BaCu2In (R-3m), Cd substituting for In, 1 in 8 by GGA-PBEsol → energy of substitution 0.39 eV
alpha-cristobalite BeF2 (P41212), Cl substituting for F, 1 in 16 by r2SCAN+D3(BJ)-ATM → energy of substitution 2.91 eV
Ge3SiSn2 (P1), Bi incorporated on the Ge sublattice (Bi_Ge) (site 3 of 6), 1 in every 12 substituted by GGA-PBEsol (remark: doubtful) → energy of substitution 0.84 eV
B2 TiCo (Pm-3m), Pd substituting for Ti, 1 in 16 by r2SCAN+rVV10 → energy of substitution 0.60 eV
Mo2STe7W2 (P3m1), Cr incorporated on the W sublattice (Cr_W) (next to 6 Te), 1 in every 6 substituted by rVV10 → energy of substitution 0.04 eV
BaLaAu2Zn2 (P-3m1), In substituting for Zn, 1 in 8 by PET-MAD-S 1.6 (machine-learned potential) → energy of substitution -0.29 eV
CuSbYb (Cmc21), Sn incorporated on the Sb sublattice (Sn_Sb), 1 in every 8 substituted by BEEF-vdW (remark: doubtful: it includes the strain energy of another functional's geometry) → energy of substitution 0.58 eV
Ba3La4O9 (R3), Lu incorporated on the La sublattice (Lu_La) (site 4 of 4), 1 in every 8 substituted by r²SCAN → energy of substitution -0.96 eV
ordered Cd0.5Zn0.5Te (C2), Ag incorporated on the Cd sublattice (Ag_Cd) (site 2 of 3), 1 in every 9 substituted by r2SCAN+rVV10 → energy of substitution 1.41 eV
wurtzite-stannite Cu2GeS4Zn, As incorporated on the S sublattice (As_S) (site 1 of 3), 1 in every 16 substituted by r²SCAN → energy of substitution 1.54 eV
wolframite-type MgMoO4 (P2/c), V substituting for Mo, 1 in 4 by HSE (remark: doubtful: it includes the strain energy of another functional's geometry) → energy of substitution 1.53 eV
Ir2Si3Ti3 (Cmcm), Ru incorporated on the Ir sublattice (Ru_Ir), 1 in every 12 substituted by GGA-PBEsol → energy of substitution 0.52 eV
BiLa3O6 (R-3), P incorporated on the O sublattice (P_O) (site 2 of 2), 1 in every 24 substituted by r2SCAN+D3(BJ) (remark: doubtful: it includes the strain energy of another functional's geometry) → energy of substitution 4.97 eV
Cd2HgSe2Te (Cm), Cl incorporated on the Se sublattice (Cl_Se) (next to 2 Cd and 2 Hg), 1 in every 12 substituted by HSE → energy of substitution 0.28 eV
Fe7CoB4 (Amm2), Cu substituting for Fe (site 2 of 5), 1 in 21 by r²SCAN → energy of substitution 1.03 eV
InGaSe2 (P-6m2), Br substituting for Se (site 2 of 4), 1 in 24 by vdW-DF2 (remark: doubtful) → energy of substitution 0.23 eV
AlCo2Si2 (P-3m1), Au incorporated on the Al sublattice (Au_Al), 1 in every 6 substituted by PET-OMAD-S (machine-learned potential) → energy of substitution 2.07 eV
FeNi9Pt2 (P4/mmm), Co incorporated on the Pt sublattice (Co_Pt), 1 in every 8 substituted by r²SCAN → energy of substitution 0.44 eV
HgSe3Te3Zn5 (Cm), Cl incorporated on the Te sublattice (Cl_Te) (site 2 of 3), 1 in every 9 substituted by LDA (remark: doubtful: it includes the strain energy of another functional's geometry) → energy of substitution 0.11 eV
AgAu6Mg (P-6m2), Cd incorporated on the Au sublattice (Cd_Au) (site 2 of 2), 1 in every 18 substituted by HSE (remark: doubtful) → energy of substitution -0.10 eV
PtS8Sn2Ti (P-3m1), In incorporated on the Sn sublattice (In_Sn), 1 in every 6 substituted by rev-vdW-DF2 → energy of substitution 0.47 eV
ordered In0.75Ga0.25Sb (Cm), S incorporated on the Sb sublattice (S_Sb) (site 6 of 8), 1 in every 24 substituted by r²SCAN (remark: doubtful) → energy of substitution -0.44 eV
ramsdellite O2Ti, P incorporated on the O sublattice (P_O) (site 1 of 2), 1 in every 16 substituted by r2SCAN+D3(BJ)-ATM → energy of substitution 6.94 eV
CdSe4Te2Zn5 (Cm), Hg incorporated on the Zn sublattice (Hg_Zn) (site 5 of 5), 1 in every 15 substituted by PBEsol+D3(BJ) (remark: doubtful: it includes the strain energy of another functional's geometry) → energy of substitution 0.66 eV
GaTi2 (I4/mmm), Sn incorporated on the Ga sublattice (Sn_Ga), 1 in every 9 substituted by LDA (remark: doubtful: it includes the strain energy of another functional's geometry) → energy of substitution 0.27 eV
AgAl4Cu2 (R-3m), Zn incorporated on the Al sublattice (Zn_Al) (next to 12 Al), 1 in every 16 substituted by LDA (remark: doubtful: it includes the strain energy of another functional's geometry) → energy of substitution 0.08 eV
CoF6Hf (Fm-3m), Cr incorporated on the Co sublattice (Cr_Co), 1 in every 4 substituted by r²SCAN (remark: doubtful: the run may have ended in a false, metastable or unconverged electronic or spin state) → energy of substitution -2.28 eV
Hf3TiO8 (P-43m), P substituting for O (3-fold site), 1 in 16 by optB88-vdW (remark: doubtful: it includes the strain energy of another functional's geometry) → energy of substitution 8.60 eV
wolframite-type MgWO4 (P2/c), Y substituting for W, 1 in 8 by GGA-PBEsol (remark: doubtful: two programs disagree under PBEsol) → energy of substitution 4.64 eV
AuGaMg2Sr (I4mm), Ca incorporated on the Mg sublattice (Ca_Mg), 1 in every 10 substituted by HSE → energy of substitution 0.23 eV
CrLa2O6 (C2/c), Cl incorporated on the O sublattice (Cl_O) (site 3 of 3), 1 in every 24 substituted by SCAN+rVV10 (remark: doubtful: it includes the strain energy of another functional's geometry) → energy of substitution 1.65 eV
Cs2MnSnTe4 (P-1), Bi substituting for Mn, 1 in 4 by LDA (remark: doubtful: it includes the strain energy of another functional's geometry) → energy of substitution 0.73 eV